formula	space group	case	functional	lattice parameter along the a axis [Å]	lattice parameter c [Å]	theoretical density [g/cm^3]	mean distance to the closest neighbouring atom [Å]	shortest Ti–neighbor distance in the first coordination shell [Å]	d_max from Ti to its first coordination shell [Å]
N2TiZr	R-3m	pressure: 5 GPa	PBE	3.120	15.20	6.494	2.179	2.154	2.154